Cs$_{2}$TcI$_{2}$Br$_{4}$ in I4/mmm by r2SCAN+rVV10 => spacing between the uppermost valence band and the next one of like spin 0.00 eV
SnNbF$_{6}$ in C2/m by DFT (r2SCAN) => saturation magnetization 0.077 T
AgCdVO4 in Pnma by DFT (r2SCAN) => C44 28.1 GPa, C55 32.9 GPa, C66 31.0 GPa
Ta$_{2}$V$_{3}$W$_{6}$ in C2/m by DFT (r2SCAN) => plasma frequency 5.54 eV, rms band velocity at the Fermi level 5.41 ×10⁵ m/s, ρ$_{0}$ × λ 9.70 ×10⁻¹⁶ Ω m², minimum unscreened plasma frequency 5.15 eV, largest principal plasma frequency 6.05 eV, figure of merit ρλ along the optimal transport axis 8.37 ×10⁻¹⁶ Ω m²
C$_{8}$H$_{16}$N$_{2}$O$_{8}$S$_{2}$ in P$\bar{1}$ by r2SCAN+rVV10 shifted to the HSE06 gap => refractive index n for 589 nm light polarised at 44° to the c axis 1.66, principal refractive index at 589 nm (36° from b) 1.68, 589 nm refractive index along an indicatrix axis inclined at 46° to a 1.72
Ag$_{2}$MnPuO$_{6}$ in P$\bar{1}$ by r2SCAN+U => ⟨q$_{Bader}$⟩(Ag) 0.76 e, ⟨q$_{Bader}$⟩(Mn) 1.90 e, ⟨q$_{Bader}$⟩(Pu) 2.70 e, ⟨q$_{Bader}$⟩(O) -1.02 e
Ca$_{6}$RhPd$_{5}$ in Cmmm by DFT (r2SCAN) => PDOS(E$_{F}$) of calcium 3d orbitals per eV per atom of Ca 0.24, PDOS(E$_{F}$) of rhodium 4d orbitals per eV per atom of Rh 0.43, PDOS(E$_{F}$) of palladium 4d orbitals per eV per atom of Pd 0.14
RbCoRuCl$_{6}$ in C2 by hybrid DFT (HSE06) => max. abs. magnetic moment per Co atom (within atomic spheres) 2.68 Bohr magnetons, max. abs. magnetic moment per Ru atom (within atomic spheres) 0.75 Bohr magnetons